DFT results

BaAl2Se2Te2 in Cccm, neutral Se vacancy, 28-atom cell, from the pure elements by SevenNet-l3i5 (machine-learned potential) (remark: doubtful) => defect formation enthalpy ΔHf 3.20 eV
Sn5Si7 in No. 25, neutral V_Si defect (site 5 of 7), Sn-rich environment, 24 atoms per supercell by PET-OMat-S (machine-learned potential) => defect formation enthalpy ΔHf 2.27 eV